Calculated properties

According to PBE+D3, Al1 As1 P1 Tl1(11-20) surface (P3m1) (10.3 Å thick film) (remark: doubtful: it includes the strain energy of another functional's geometry) has an E_surf of 0.48 J m⁻².